Computed values

At the ωB97M-V//PBE0-D3(BJ) level, gaseous Ru(CO)4 shows a ground-state spin multiplicity of 1.

According to ωB97M(2) with measured sublimation enthalpies, the reaction Mo(PF3)6(g) + 6 (CH3)2NNH2(g) → Mo(s) + 12 HCN(g) + 6 PH3(g) + 18 HF(g) (remark: the same calculation in ωB97M-V missed its lab check) has a reaction enthalpy at 298 K of 23.60 eV.

At the RPBE//r2SCAN+rVV10 level, the reaction GeCl4(g) → GeCl3* + Cl* (dissociative adsorption) at the two atoms of one dimer (bare Si and bare Si) on otherwise H-terminated Si(001)-(2×1) (periodic surface cell, 2.36 nm²) (remark: not checked against measurements) shows an adsorption energy before reaction (negative if bound) of 0.29 eV and a reaction energy (from the separated reactants to the product) of -2.17 eV.

At the PBEsol + dilute-defect thermodynamics level, a lanthanum self-interstitial in intermetallic Al2La in Fd-3m, cubic (after kicking one aluminum atom out of its site) (remark: not checked against measurements) shows an effective formation energy at low temperature (stoichiometric crystal) of 4.55 eV.

According to HSE06 hybrid DFT, F on C's site in 4H-SiC in P63mc (4H polytype, hexagonal (h) C site, charge +1, F relaxed off the site) (remark: from a small supercell, whose images affect the defect strongly) has a distance from F to Si (the 3rd to 4th nearest Si among the neighbors of F and of its starting site) of 2.50 Å and a stretching force constant between F and Si (the 3rd to 4th nearest Si among the neighbors of F and of its starting site) of 2.1 eV/Å².

At the r2SCAN+rVV10 level, Mg/O co-doped AlN (8.33% Mg on metal sites, 8.33% O on anion sites) constrained to the flat-layered hexagonal geometry (unstressed, disorder represented by a single Al44Mg4N44O4 quasirandom cell) shows an effective coordination number of Al of 4.7, a mean bond length of Al of 1.942 Å, an effective coordination number of Mg of 4.9, a mean bond length of Mg of 2.050 Å, an effective coordination number of N of 4.7 and a mean bond length of N of 1.947 Å.

At the r2SCAN with a full core hole level, an O atom (neighbours Ga at 1.84 Å (which has 4 O), In at 2.10 Å (6 O), In at 2.17 Å (6 O); 2.51 Å from the defect) at an O vacancy (charge 0; the missing O was bonded to 1 In and 2 Ga; nearest metals Ga at 1.5 Å, In at 1.9 Å, Ga at 2.4 Å, Ga at 2.7 Å and Ga at 3.5 Å) in amorphous In-Ga oxide (In:Ga = 3:1) (1 eV broadening, energy scale calibrated to ZnO's measured peak) (remark: such values missed their lab check; a learned potential made the glass) shows an onset of the O K-edge absorption (where the cross-section reaches 0.25 Mb) of 531.19 eV, a centroid of the O K-edge absorption (over 528 to 548 eV) of 538.95 eV, a peak energy of the O K-edge absorption (1st of 4 peaks) of 532.4 eV, a peak energy of the O K-edge absorption (2nd of 4 peaks) of 536.4 eV, a peak energy of the O K-edge absorption (3rd of 4 peaks) of 538.5 eV and a peak energy of the O K-edge absorption (4th of 4 peaks) of 547.0 eV.

According to rev-vdW-DF2, solid Y(C5Me5)2(allyl) (molecular crystal, space group P21/c, 4 formula units per primitive cell) has a mean Y-C bond length of 2.646 Å, a shortest intermolecular C-H contact of 2.67 Å, a shortest intermolecular H-H contact of 2.25 Å and a shortest intermolecular C-C contact of 3.40 Å.

At the r2SCAN meta-GGA level, Si on Cu's site in CuAl in C2/m (the 4i Cu site whose nearest neighbor is Al at 2.49 Å, cell with β = 125°) (remark: not checked against measurements) shows a formation energy relative to that of Si's most stable site (extreme Cu-rich limit, where a native defect costs no energy) of 1.00 eV, a formation energy relative to that of Si's most stable site (extreme Al-rich limit, where a native defect costs no energy) of 0.27 eV and a formation energy relative to that of Si's most stable site (chemical potentials midway between their two extremes) of 0.55 eV.

At the transition-state theory on rev-vdW-DF2//r2SCAN+rVV10 level, the reaction Br* + H* → HBr(g) (recombinative desorption) at two bonded surface atoms (Ge-Br and Sn-H) on otherwise hydrogen-covered germanium (110) surface (periodic surface cell, 1.36 nm²) (remark: r2SCAN+rVV10 missed its lab check on barriers; the products lie above the transition state) shows a log10 of the rate constant of crossing the barrier in s⁻¹ (300 °C) of 1.2, a log10 of the rate constant of crossing the barrier in s⁻¹ (400 °C) of 2.9 and a log10 of the rate constant of crossing the barrier in s⁻¹ (500 °C) of 4.2.

According to B2GP-PLYP-D3(BJ)//ωB97X-D3(BJ), the gas-phase dissociation HfCp2(OMe) → HfCp(OMe) + Cp (remark: not checked against measurements) has a bond dissociation energy at 0 K of 4.54 eV.

At the RPBE//rev-vdW-DF2 level, the bond scission of adsorbed CF2C(O)CHC(CF3)O that gives CF3C(O)CHC(CF)O* and F* on ruthenium (0001) (remark: not checked against measurements) shows a reaction energy (each species adsorbed separately) of -0.27 eV.

According to PBE0-D3(BJ)//ωB97X-D3(BJ), SnF2Cl → SnF2 + Cl (gas phase) (remark: not checked against measurements) has a bond dissociation energy at 0 K of 1.65 eV.

At the HISS level, selenium incorporated on the nitrogen sublattice in β-Si3N4 in P6_3/m, hexagonal (on N bonded to 3 Si at 1.74 Å on average, magnetization 0 μB per cell at charge -1 and 1 μB per cell at charge -2, not the lowest-energy form at charge -1) (remark: it has rearranged away from the named sites; one charge is never the lowest (negative U); such values missed their lab check) shows a relaxation energy (charge -1, from the geometry of charge -2) of 1.17 eV, a Huang Rhys factor (charge -1, from the geometry of charge -2) of 45, an effective phonon energy (charge -1, along the -1/-2 configuration coordinate) of 22 meV, a relaxation energy (charge -2, from the geometry of charge -1) of 1.28 eV, a Huang Rhys factor (charge -2, from the geometry of charge -1) of 46 and an effective phonon energy (charge -2, along the -1/-2 configuration coordinate) of 24 meV.

According to RPBE//rev-vdW-DF2, the loss of hydrogen from SiH2N(C(CH3)(NCH3))(CH3)* to form SiHN(C(CH3)(NCH3))(CH3)* and H* on the Si-terminated (111) facet of CoSi2 (remark: not checked against measurements) has a reaction energy (each species adsorbed separately) of -0.05 eV.

According to r2SCAN meta-GGA, BaTiO3 (barium titanium oxide) in P4mm, tetragonal (tetragonal perovskite structure, in tension along [001], other stresses relaxed) (remark: not checked against measurements; in r2SCAN the structure is unstable, or nearly so, even before it's strained; another distortion may set in much earlier; the structure may change to another form before the highest stress; the functionals may not fail in the same way; earlier instabilities weren't tested) has an engineering tensile strain at the peak stress of 53.6 %.